First-principles data

Q: What does vdW-DF-cx give for Pt2Ni3(001) surface in No. 12 (4.2 Å film)?
A: The net magnetic moment is 0.67 μB per atom.

Task: estimate the MACE-MPA-0 (machine-learned potential) result for v_In^0 (site 2 of 7) in In7P2As5 in No. 160 (42-atom cell, from the pure elements).
Answer: formation energy 2.56 eV

Task: estimate the r²SCAN result for Li_i^0 in Ti3AlN4 in No. 156 (32-atom cell).
Answer: density of states within about 0.4 eV of the Fermi level 0.454 states/eV per atom

Q: What does GGA-PBE give for ordered PtGe0.5Si0.5(100) surface in No. 31 (3.7 Å film)?
A: The mean distance to the nearest neighbour is 2.463 Å, the distance between the film's outermost nuclei is 2.990 Å and the shortest distance between two atoms is 2.424 Å.

Task: estimate the GGA-PBE result for the (110) surface of zinc-blende CdS in F-43m (12.4 Å film) (remark: doubtful: it includes the strain energy of another functional's geometry).
Answer: surface energy 0.35 J/m²

Q: What does PBE+D3(BJ) give for a two-dimensional structure of 1T-SnSe2 (2 layers)?
A: The mean distance to the nearest neighbour is 2.730 Å, the height between the outermost atoms is 9.194 Å and the mean spacing of the layers is 6.000 Å.

In the lab, TiO2 (phase not stated) shows an electron affinity of 4.1 eV (from conduction band minimum versus vacuum).
Task: estimate the GGA-PBEsol result for TiO2-B(100) surface (5.9 Å film).
Answer: electron affinity 4.62 eV

Q: What does HSE give for 3C-SiC(110) surface (15.4 Å film, hydrogen-capped)?
A: The electron affinity is 3.11 eV.

Q: What does LDA give for NiSb2(001) surface in No. 58 (5.8 Å film)?
A: The density of states within about 0.2 eV of the Fermi level is 0.542 states/eV per atom.

Q: What does GGA-PBE give for the (100) surface of LaLuO3 in Pnma (12.0 Å film)?
A: The electron affinity is 2.13 eV.

Task: estimate the GGA-PBE result for Cd_Li in LiAgF2 in No. 122 (1 in 8).
Answer: lattice constant a 5.196 Å, lattice constant c 8.518 Å, mean distance from the doped site to its 4 nearest neighbours 2.215 Å and change in volume per atom 3.964 %

Task: estimate the LDA result for v_Si^0 (next to 4 Si) in ordered Ge0.25Si0.75 in No. 160 (28-atom cell) (remark: doubtful).
Answer: net spin moment of the cell 0.219 μB and largest spin moment on one atom 0.032 μB

Q: What does PET-MAD-S 1.6 (machine-learned potential) give for Sc5AlN6 in C2/m?
A: The formation energy is -2.05 eV per atom.

Task: estimate the revPBE result for CoNiSi4(101) surface in No. 123 (6.2 Å film) (remark: doubtful: the k-mesh, or the interpolation on it, may be too coarse).
Answer: density of states within about 0.2 eV of the Fermi level 0.222 states/eV per atom

Measurements on bulk BaSe (NaCl type, Fm-3m) find a smallest direct gap of 3.66 eV (single crystal, 2 K, direct gap at X point).
Task: estimate the HSE06@PBE result for NaCl-type BaSe(001) surface (9.8 Å film).
Answer: calculated smallest direct gap 2.773 eV

Task: estimate the GGA-PBEsol result for face-centered cubic Ir(110) surface (12.2 Å film).
Answer: surface energy 3.34 J/m²